Sn6AgCuAu6 (R3, rhombohedral) / HSE06 / ΔEf -0.04 eV/atom
ordered HgS0.4Te0.6 (I-4m2, tetragonal) / HSE06 (remark: doubtful: it includes the strain energy of another functional's geometry) / ΔEf -0.24 eV/atom
Ir6Al2B (Fm-3m) / PBEsol / ΔEf -0.39 eV/atom
Zn2AgCu3Si2S8 (C2, monoclinic) / HSE06 / ΔEf -0.67 eV/atom
BaSnO3 (C2/c) / r2SCAN / ΔEf -2.36 eV/atom
InAlBP3 (Pmn21) / PET-OMat-S (machine-learned potential) / ΔEf -0.22 eV/atom
VTaRu2O8 (Imm2, orthorhombic) / LDA (remark: doubtful: it includes the strain energy of another functional's geometry) / ΔEf -2.30 eV/atom
MgBaH4 (Cmcm, orthorhombic) / MS-B86bl (remark: doubtful: it includes the strain energy of another functional's geometry) / ΔEf -0.40 eV/atom